First-principles data

interstitial H near the interface of amorphous Al2O3 on β-Ga2O3(-201), 0.0 Å into the β-Ga2O3 from interface 2, bonded to 1 O at charge +1, bonded to 1 Ga at charge -1 by HISS (remark: one site in one model; a metastable level in HSE06; the H stays a proton, with its electrons on the stack's own atoms; its depth differs with its charge; the same calculation in HSE06 missed its lab check) => charge transition level (CTL) 0/-1 with the β-Ga₂O₃ VBM set to zero 3.58 eV